{"compound": "interstitial H in a-InGaZnO4 at a reduced density of 5.53 g/cm³", "system": "total charge -1, r(H–In)₁ = 1.81 Å, r(H–In)₂ = 2.06 Å, r(H···O) = 2.66 Å to the nearest O", "method": "DFT-r2SCAN", "remark": "a learned potential made the glass; this method's wavenumbers just missed their lab check", "maximum harmonic vibrational wavenumber of H [cm⁻¹]": 1507, "Bader charge of the hydrogen atom [e]": -0.44}